Calculated properties

According to DFT-r2SCAN, MgRuPtAl (space group F-43m, #216) has a total EPC strength λ of 0.117 and an electronic MFP λe (T = 300 K) of 35.10 nm.
At the DFT-HSE06 level, dicalcium silicide (Ca2Si) (space group Fm-3m, #225) shows a calculated Eg of 1.07 eV. In experiments on Ca2Si (Pnma), the band gap is 0.9 eV (298 K, from conductivity slope or optical absorption edge, not stated which).